- Al2Rh [P4/mmm, tetragonal]: RPBE N(E) within ~0.2 eV of EF 0.433 states/eV per atom, average vF 7.105 10⁵ m/s
- HfTaGe2Si2 [C2, monoclinic]: WC N(E) within ~0.2 eV of EF 0.285 states/eV per atom
- In2SbAs [P4mm]: LDA (remark: doubtful) N(E) within ~0.2 eV of EF 0.184 states/eV per atom
- SnSi5C6 [P3m1, trigonal], -3% uniaxial strain along [11-20]: GGA-PBE calculated direct gap Eg,dir 2.138 eV
- LiSbS2 [R-3m, rhombohedral], +1% uniaxial strain along [11-20]: PBEsol+D3 mean atomic volume 19.7 Å³/atom
- B6N5P [Cm, monoclinic]: GFN1-xTB (tight binding) N(E) within ~0.4 eV of EF 0.158 states/eV per atom
- Sc3PbC [Pm-3m, cubic], +1.5% biaxial strain in the (001) plane: WC N(E) within ~0.2 eV of EF 0.539 states/eV per atom
- MgHg4Se2Te3 [I-4m2, tetragonal]: PET-MAD-S 1.6 (machine-learned potential) incompressibility 42 GPa
- Ti3NbCo8 [R3m, rhombohedral]: GGA-PBEsol formation enthalpy -0.31 eV per atom
- CaF2-type NiSi2: GGA-PBE lowest zone-center optical phonon frequency (negative if imaginary) 296.2 cm-1
- BiSbSeTe2 [R3m], +1.5% biaxial strain in the (0001) plane: PET-OMAD-S+D3(BJ) (machine-learned potential) (remark: without LO-TO splitting) ω_max(Γ) 165 cm-1
- GdZn3 [Pmmm, orthorhombic]: LDA (VWN) (remark: not the ground state) net spin moment 1.93 μB/atom